Computed values

compound & symmetry & case & theory & remark & result \\
\hline
Ge (germanium) & - & pair made of a single vacancy and a hydrogen interstitial, at the measured lattice, charge 0, spin 1/2, about Cs symmetry, nucleus: Ge with 3 Ge at 2.46 to 2.55 Å and 1 H at 2.72 Å, 3.57 Å from the atom with the most spin, mean of 2 alike & HSE06 & probably depends on the cell's size; sensitive to the k-mesh; the isotropic part lacks core polarization & principal HFCC A(⁷³Ge), smallest in magnitude -30.5 MHz; ⁷³Ge A-tensor principal component (second largest in magnitude) -31.4 MHz; principal ⁷³Ge HFCC of greatest magnitude -36.9 MHz \\
Ge-doped AlAs (F-43m, 3.4×10²⁰ cm⁻³, 1.56% of As sites substituted) & - & periodic array of neutral dopants, at the undoped r2SCAN lattice, no spin-orbit coupling & TASK on r2SCAN geometries & not checked against measurements; its carriers are neither clearly free nor bound; the valence band edge is ill-defined & shift due to doping of the lowest-energy minority-spin level arising from the splitting of the valence band maximum (VBM) -0.164 eV; minority-spin spectral weight of the lowest level of the split valence band edge 40 %; doping-induced energy shift of the second-lowest VBM sublevel, minority spin 0.196 eV; share of the valence-band-edge spectral weight in its second-lowest split component (minority spin) 59 % \\
freestanding (001)-oriented film of θ-phase Al₂O₃ (C2/m, 6 cation layers thick) & - & indexed on a 11.8 × 2.9 × 5.6 Å cell, 2×1 cell, with 2 × (O replaced by NH) on each face per 34 Å² cell & r2SCAN on r2SCAN+rVV10 geometries & not checked against measurements & substitution energy relative to the clean slab, per O replaced by NH, with NH₃ as reactant and H₂O as by-product (negative if exothermic) 0.715 eV \\
Si(100)-(2×1)-H with singly H-terminated dimer atoms & - & reaction Si-H* + VO(OiPr)3 → Si-VO(OiPr)2* + iPrOH (ligand exchange on a hydrogen-ended surface), 1.18 nm² cell & transition-state theory on HSE06-D3(BJ)//r2SCAN+rVV10 with a ωB97M-V cluster correction & not checked against measurements; crowded by its periodic images & log10 k (s⁻¹) for barrier crossing from the adsorbed state, 100 °C -9.9; log10 k (s⁻¹) for barrier crossing from the adsorbed state, 200 °C -5.1; log10 k (s⁻¹) for barrier crossing from the adsorbed state, 300 °C -2.0; log10 k (s⁻¹) for barrier crossing from the adsorbed state, 400 °C 0.2 \\
elementary step *Si₂Cl₆ → *SiCl₂SiCl₃ + *Cl on tetragonal-phase MoSi₂(110) with mixed Mo/Si termination & - & - & r2SCAN+rVV10//rev-vdW-DF2 & the same calculation in rev-vdW-DF2 missed its lab check; the barrier may be too low, as DFT didn't follow the whole path; it probably has a faster way to split & activation barrier relative to the adsorbed reactant 0.08 eV; apparent activation barrier, referenced to the gas-phase reactant -1.89 eV \\
Co migration along the hcp Ru (101̄2)[12̄10] symmetric tilt GB & - & - & r2SCAN & this method missed its lab check & Em of the Co–vacancy complex on Ru sites, ∥ [12̄10] 2.55 eV; Em of the Co–vacancy complex on Ru sites, ∥ [101̄1̄] 2.64 eV; migration energy of the Co interstitial or interstitialcy along [12̄10] 0.69 eV \\
gaseous In(tBu)3 & - & name: tris(tert-butyl)indium & G0W0@ωB97X-D3(BJ)//ωB97X-D3(BJ) & - & IE of occupied level 1, numbered from the top with degenerate levels merged 7.8 eV \\
2H-MoTe2 (P63/mmc) with V on 3.12% of the Mo sites (4.1×10²⁰ cm⁻³) & - & bulk layered crystal, periodic array of neutral dopants, at the undoped r2SCAN+rVV10 lattice, no spin-orbit coupling & TASK on r2SCAN+rVV10 geometries & the same calculation in HSE06 missed its lab check; the sampled k-points may miss some valleys & blue shift of the absorption edge of the undoped host at the same hole concentration in jellium 0.087 eV; optical mass of the pristine host at the same hole density with compensating jellium 1.11 mₑ; unscreened plasma frequency ħω_p (undoped host, same hole density, compensating jellium) 0.711 eV \\
fluorinated monoclinic HfO2(-111), with 18.3 F per nm² & - & etch step *HfF4 + *O + HF(g) + HF(g) → *HfF4-F + *O-H + HF(g) (HF splitting its H-F bond over HfF4 and O, with a second HF as the proton's relay), at a site where one Hf atom starts bonded to O at 1.96, O at 1.98, O at 2.22, F at 2.01, F at 2.05, F at 2.14, F at 2.34 Å, 1.31 nm² cell & RPBE//r2SCAN+rVV10 & not checked against measurements; the product is barely a minimum; the surface is metastable, as it has a lower form & energy barrier of the back reaction from the adsorbed products 0.03 eV \\
zinc blende ZnO with Li on 8.33% of the cation sites and B on 8.33% of the cation sites & - & stress-free, one quasi-random Zn40Li4B4O48 cell & LDA & not checked against measurements & unit-cell parameter a 4.403 angstrom \\
α-quartz germanium oxide & - & pair made of a silicon dopant on a germanium site and a silicon dopant on a germanium site, charge 0, C1 symmetry, local vibrational mode: the 6th highest of 16 & r2SCAN & its lab check passed, but had no case like this; may lie within the host's longitudinal optical band & harmonic frequency shift Δω of the defect with a ³⁰Si–³⁰Si pair relative to ²⁸Si–²⁸Si -6.4 1/cm \\
AlN (aluminium nitride) & - & pair made of a germanium dopant on an aluminum site and a silicon dopant on an aluminum site, charge -1, spin 1/2, about Cs symmetry & PBEsol on HSE06 geometries & this charge is never the stable one & sum of Al atomic spin populations 0.25 electrons; sum of Ge atomic spin populations 0.40 electrons; sum of N atomic spin populations 0.34 electrons; sum of Si atomic spin populations 0.01 electrons \\
NiSi₂ (nickel disilicide) & Fm3̄m, #225 & Au impurity, rich limits set by the pure elements or spontaneous vacancies, ignoring other compounds & r2SCAN & this method missed its lab check & Q (V_Si mechanism, equilibrium, Ni-rich, from the most stable site) 1.61 eV; activation energy for Si-vacancy-mediated diffusion at equilibrium under Si-rich conditions, referenced to the most stable site 1.78 eV \\
Hf₀.₅Zr₀.₅O₂ on Si(001) with an interfacial SiO₂ layer & - & O atom (bonded to 3 Si at 1.75 to 1.86 Å; 4.3 Å from the defect's centre; 0.1 Å into the amorphous SiO2 from the Si/SiO2 interface at the channel's lower face) at an O vacancy (charge +2; 1.7 Å into the amorphous SiO2 from the SiO2/Hf0.5Zr0.5O2 interface nearest the channel's lower face) in a stack & HSE06 ΔSCF & atoms' shifts narrowly missed their lab check; one small model of the interface & ΔBE of O 1s (reference: mean line inside the a-SiO₂ on top of the channel, defect absent) 1.25 eV \\
amorphous Al3O3N & - & reaction Al-O + H2 → Al-H + H-O of one molecule with one Al-O bond, at one 1.76 Å bond picked as typical, with the attacked Al bonded to 2 O and 2 N, and the leaving O to 3 Al at angles of 93° and 137° to the bond & r2SCAN+rVV10 & this method missed its lab check on reaction energies; a learned potential made the glass; other bonds change too; the search is unsure in glasses with a metal; the attacked bond doesn't fully break & overall reaction energy from the free gas molecule and guest-free glass to the product (negative if downhill) 2.12 eV \\
the reaction CH2CO* → CHCO* + H* on Cu(111) & - & - & optB88-vdW//rev-vdW-DF2 & not checked against measurements & reaction energy at infinite separation of the adsorbed species -0.03 eV \\